DFT results

crystal  symmetry  case  method  result
LaEuPo₂  P4/mmm  -  PBEsol+SOC  DOS within ~0.2 eV of E_F 0.677 states/eV per atom; largest local spin magnetic moment μ_spin 6.586 μB; largest single-atom μ_orb (magnitude) 0.141 μB
TaNbNi  Fmmm  -  r²SCAN+rVV10  DOS within ~0.2 eV of E_F 0.977 states/eV per atom
Zr₂As  I4/mmm  uniaxial strain ∥ [001]: +2%, transverse dimensions constant  PBEsol+SOC  DOS within ~0.2 eV of E_F 0.624 states/eV per atom
LuAl  Pm3̄m  +1.6% [001] uniaxial strain  optB86b-vdW  DOS within ~0.2 eV of E_F 0.414 states/eV per atom; mean Fermi velocity ⟨v_F⟩ 6.355 10⁵ m/s; strain energy 0.343 meV atom⁻¹; σ (uniaxial, tension positive) 0.445 GPa
Cu₃PSe₄  P4̄3m  -  LDA  DOS within ~0.2 eV of E_F 0.341 states/eV per atom
Cd₄SnTe₅  Immm  using the Pb₄SnTe₅ cell parameters  r2SCAN  DOS within ~0.2 eV of E_F 0.185 states/eV per atom
LaScAl₂  P4/mmm  -  LDA  DOS within ~0.2 eV of E_F 0.586 states/eV per atom; mean Fermi velocity ⟨v_F⟩ 3.773 10⁵ m/s
MgZrAg  P6₃/mmc  -  BLYP  DOS within ~0.2 eV of E_F 0.653 states/eV per atom